Simulation summary

[DFT (PBEsol)] RhCuAl2 in P2/m: mean distance from the Rh site to its 12 nearest neighbours = 2.680 Å